Simulation summary

At the PBEsol on HSE06 geometries level, the N$_{O}$-F$_{O}$ complex in ferroelectric orthorhombic hafnium(IV) oxide (charge -1, spin 1/2, on the O site with 3 Hf at a mean 2.10 Å and the O site with 4 Hf at a mean 2.18 Å, about C1 symmetry, nucleus: F with 3 Hf at 2.15 to 2.31 Å, part of the defect, 2.15 Å from the atom with the most spin) (remark: this charge is never the stable one; the electron may be partly the host's own) shows a spin-up minus spin-down electron count in the atom's Voronoi cell of 0.009 electrons.